Computed values

1. carbon [Fd-3m, no. 227], substitutional boron neighboring substitutional tin, ground-state configuration in each charge state: DD-r2SCAN (remark: the pair may not be bound) transition level above valence band (0/-1) 2.64 eV, pressure coefficient of the transition level's height above the valence band (0/-1) 5 meV/GPa, pressure coefficient of the transition level's depth below the conduction band (0/-1) 1 meV/GPa
2. amorphous-phase GaF3, ligand transfer F* + TiCl4 → Cl* + TiFCl3, which hands Cl to a top Ga atom (originally bonded to 5 F), surface unit cell of 1.39 nm²: r2SCAN+rVV10 (remark: one site of one small amorphous model; the saddle may be that of another motion) zero-point correction to the transition-state energy (relative to the separated reactants) 0.02 eV